crystal, system, theory, remark, initial-state O 1s binding-energy shift (relative to its element's mean in the defect-free film) [eV], initial-state O 1s binding-energy shift (relative to the same atom without the defect) [eV]
amorphous InGaZnO4, "O atom (bonded to 2 Ga and 2 Zn; 3.42 Å from the defect) at an O vacancy holding two H (charge +2; as one H on metal and a hydroxyl; the missing O was bonded to 2 Ga and 1 Zn; nearest metals Ga at 2.0 Å, Zn at 2.1 Å, Ga at 2.5 Å, Ga at 3.1 Å and In at 3.4 Å)", r2SCAN meta-GGA, "not checked against measurements; a learned potential made the glass; without the cell's charged background, about 0.2 eV higher per unit of positive charge; with the core hole its sign may differ", 0.99, 0.29
amorphous phase of In-Ga-Zn-O with 1:1:2 cation stoichiometry, "O atom (bonded to 1 In, 1 Ga and 2 Zn; 3.54 Å from the defect) at interstitial H (charge -1; as H on metal; nearest metals Zn at 1.7 Å, In at 1.9 Å, Zn at 3.2 Å, Ga at 3.3 Å and Ga at 3.3 Å)", r2SCAN meta-GGA, "not checked against measurements; a learned potential made the glass; usually not the lowest form at this charge; without the cell's charged background, about 0.2 eV higher per unit of positive charge; with the core hole its sign may differ", 0.14, -0.09